Simulation summary

Calculations on Au2In3Sb (R3m) with LDA yield an average DOS within approximately ±0.2 eV of the Fermi level of 0.366 states/eV per atom.

Calculations on Ta2MoVC4 (C2/m) (+2% biaxial strain in the (001) plane, other dimensions held) with PBEsol yield an average DOS within approximately ±0.2 eV of the Fermi level of 0.414 states/eV per atom, a strain energy of 18.64 meV/atom and a mean biaxial stress (tension positive) of 14.73 GPa.

Calculations on TaN (tantalum(III) nitride) (P63/mmc) (-3% (0001) biaxial strain) with r2SCAN yield an average DOS within approximately ±0.2 eV of the Fermi level of 0.187 states/eV per atom, a Fermi velocity averaged over the Fermi surface of 5.948 10⁵ m/s, a strain energy of 51.85 meV/atom and a mean biaxial stress (tension positive) of -27.03 GPa.

Calculations on WVSe4 (P-6m2) (-0.75% strain applied along the [1-100] axis) with vdW-DF-cx yield an average DOS within approximately ±0.2 eV of the Fermi level of 0.250 states/eV per atom, a spin polarisation in the vicinity of the Fermi level of -31.87 % and a max. atomic spin moment ms of 0.950 Bohr magnetons.